First-principles data

RhNb3S6 in P6322 by r2SCAN meta-GGA => total solar absorptance of an opaque surface 59 %, luminous transmittance T_lum for a 10 nm thin film 39 %, spectral width of the hyperbolic regime 0.00 eV, mean ε2 over 800–2500 nm (interband only, no Drude term) 16